First-principles data

At the GGA-PBEsol level, Ag5Cu3 (Pmm2) shows a D(E) averaged from about 0.4 eV below to about 0.4 eV above E_F of 0.277 states/eV per atom.
According to v2-sregTM, Ag4Ga3InLa2 (#115) has a D(E) averaged from about 0.4 eV below to about 0.4 eV above E_F of 0.616 states/eV per atom.
At the HISS level, Ca2GaPt7Si3 (#119) shows a D(E) averaged from about 0.4 eV below to about 0.4 eV above E_F of 0.196 states/eV per atom.
According to r2SCAN+D3(BJ)-ATM, a Ta_Os center in F6OsZn (#148) (substitution level 1/4) has a D(E) averaged from about 0.4 eV below to about 0.4 eV above E_F of 0.198 states/eV per atom, a DOS spin polarization near E_F of -97.56 %, a total spin magnetic moment of the cell of 5 μB and a largest on-site spin moment of 1.015 μB.
At the GGA-PBEsol level, a neutral Sn_Pt center (12-fold site) in AlPt5Sn (#123) (28 atoms/cell) shows a D(E) averaged from about 0.4 eV below to about 0.4 eV above E_F of 0.263 states/eV per atom.
According to GGA-PBEsol, HgMgSn2Te4 (#10) has a D(E) averaged from about 0.4 eV below to about 0.4 eV above E_F of 0.310 states/eV per atom.
At the r²SCAN level, a neutral Mg_Sn center (site 1 of 2) in AgMg5Sn4 (#123) (40 atoms/cell) shows a D(E) averaged from about 0.4 eV below to about 0.4 eV above E_F of 0.383 states/eV per atom.
According to r²SCAN, a Cd_Ga center (4-fold site) in CoGa4RuSc3 (#143) (substitution level 1/12) has a D(E) averaged from about 0.4 eV below to about 0.4 eV above E_F of 0.539 states/eV per atom.
According to BEEF-vdW, a Cl_P center (site 3 of 8) in Mo2NbP4Ta (#156) (4.17% Cl-doped) has a D(E) averaged from about 0.4 eV below to about 0.4 eV above E_F of 0.478 states/eV per atom.
According to LDA, a Mg_Ni center in Ni (nickel) (substitution level 1/27) has a D(E) averaged from about 0.4 eV below to about 0.4 eV above E_F of 1.575 states/eV per atom, a DOS spin polarization near E_F of -55.41 %, a total spin magnetic moment of the cell of 14.85 μB and a largest on-site spin moment of 0.615 μB.
At the r²SCAN level, a neutral V_Mo center (site 1 of 2) in C4MoSiTi2 (#156) (48 atoms/cell) shows a D(E) averaged from about 0.4 eV below to about 0.4 eV above E_F of 0.309 states/eV per atom.
According to LDA, Zn2InMg (P-1) has a D(E) averaged from about 0.4 eV below to about 0.4 eV above E_F of 0.322 states/eV per atom.
According to r2SCAN+rVV10, Fe substituting for Ni (site 1 of 4) in CoPdNi4 (Cm) (1 in 24) has a D(E) averaged from about 0.4 eV below to about 0.4 eV above E_F of 0.994 states/eV per atom, a DOS spin polarization near E_F of -71.53 %, a total spin magnetic moment of the cell of 33.21 μB and a largest on-site spin moment of 3.199 μB.
At the HSE level, Fe substituting for Sn in NbSnS2Se2 (P-3m1) (1 in 4) shows a D(E) averaged from about 0.4 eV below to about 0.4 eV above E_F of 0.230 states/eV per atom and a largest on-site spin moment of 1.239 μB.
At the GGA-PBEsol level, a neutral Ni_Sb center (next to 3 Ni and 1 Sb) in AuNi3Sb8 (#148) (48 atoms/cell) shows a D(E) averaged from about 0.4 eV below to about 0.4 eV above E_F of 0.452 states/eV per atom.
At the HSE level, a neutral Cu-on-In antisite in TiCu9In2 (C2/m) (36-atom cell) shows a D(E) averaged from about 0.4 eV below to about 0.4 eV above E_F of 0.398 states/eV per atom.
At the GGA-PBEsol level, a neutral Si vacancy (site 1 of 3) in PtNi2Si3 (R3m) (24-atom cell) shows a D(E) averaged from about 0.4 eV below to about 0.4 eV above E_F of 0.414 states/eV per atom.
At the SG4 level, a Sc_Hf center in AlCuHfRh (#216) (substitution level 1/8) shows a D(E) averaged from about 0.4 eV below to about 0.4 eV above E_F of 0.564 states/eV per atom.
At the r²SCAN level, a neutral V_Al center (site 1 of 2) in Al4Co5Mn (#123) (40 atoms/cell) shows a D(E) averaged from about 0.4 eV below to about 0.4 eV above E_F of 0.430 states/eV per atom, a DOS spin polarization near E_F of 2.03 %, a total spin magnetic moment of the cell of 21.8 μB and a largest on-site spin moment of 3.441 μB.
According to GGA-PBEsol, a neutral La_In center (8-fold site) in In3La3Zn8 (#12) (28 atoms/cell) has a D(E) averaged from about 0.4 eV below to about 0.4 eV above E_F of 0.566 states/eV per atom.
At the GGA-PBEsol level, NpS2 (#129) shows a D(E) averaged from about 0.4 eV below to about 0.4 eV above E_F of 1.883 states/eV per atom, a DOS spin polarization near E_F of 84.52 % and a largest on-site spin moment of 3.254 μB.
At the OFR2 level, CuGaIrPd (#216) shows a D(E) averaged from about 0.4 eV below to about 0.4 eV above E_F of 0.435 states/eV per atom.
According to r2SCAN+SOC, an Al_Ga center in GaPtRh2Sc4 (#166) (substitution level 1/4) has a D(E) averaged from about 0.4 eV below to about 0.4 eV above E_F of 0.513 states/eV per atom.
According to r2SCAN+rVV10, a Hg_Al center in Al2HfNb2 (#127) (substitution level 1/12) has a D(E) averaged from about 0.4 eV below to about 0.4 eV above E_F of 0.660 states/eV per atom.
According to r²SCAN, Cr4Fe5 (#139) has a D(E) averaged from about 0.4 eV below to about 0.4 eV above E_F of 0.654 states/eV per atom, a DOS spin polarization near E_F of 20.13 % and a largest on-site spin moment of 2.595 μB.
According to GGA-PBEsol, a neutral V_O center in BiCu2LaO2Te2 (#99) (32 atoms/cell) (remark: doubtful: the average over energy may be far from the value at the Fermi level itself, and can even change the other way) has a D(E) averaged from about 0.4 eV below to about 0.4 eV above E_F of 0.092 states/eV per atom.
According to GGA-PBEsol, a neutral In_Pd center in Heusler ErInPd2 (32 atoms/cell) (remark: doubtful: the run may have ended in a false, metastable or unconverged electronic or spin state) has a D(E) averaged from about 0.4 eV below to about 0.4 eV above E_F of 1.718 states/eV per atom and a DOS spin polarization near E_F of -72.75 %.
According to LDA, Ag2AlGaTe4 (#7) has a D(E) averaged from about 0.4 eV below to about 0.4 eV above E_F of 0.144 states/eV per atom.
According to HSE06+D3(BJ), Hf3S3Se2Te (#156) (remark: doubtful) has a D(E) averaged from about 0.4 eV below to about 0.4 eV above E_F of 0.116 states/eV per atom.
According to r²SCAN, a neutral Ca_i center in AlCa2Rh3Si4 (#115) (30 atoms/cell) has a D(E) averaged from about 0.4 eV below to about 0.4 eV above E_F of 0.410 states/eV per atom.
According to SOGGA, FeIr6W (#123) has a D(E) averaged from about 0.4 eV below to about 0.4 eV above E_F of 0.716 states/eV per atom and a largest on-site spin moment of 2.901 μB.
At the optB88-vdW level, SbScSr (#129) shows a D(E) averaged from about 0.4 eV below to about 0.4 eV above E_F of 1.122 states/eV per atom.